Computed values

Q: What does r2SCAN+rVV10 give for the reaction Si-Si + H2O → Si-OH + H-Si of one molecule with one Si-Si bond in silicon-rich hydrogenated amorphous silicon nitride (SiN:H) with 13% H (modelled as Si52N56H16) (at one 2.6 Å bond picked for a low transition state, with the attacked Si bonded to 2 N and 2 Si, and the leaving Si to 1 N and 3 Si at angles of 109°, 112° and 126° to the bond, at the transition state) (remark: the glass is a bond-switching model)?
A: The imaginary wavenumber with the rest of the glass held still is 637 cm-1, the distance from the attacked Si to the leaving Si is 3.08 Å, the distance from the attacked Si to the molecule's O is 1.83 Å, the distance from the molecule's O to the transferred H is 1.11 Å and the distance from the leaving Si to the transferred H is 1.88 Å.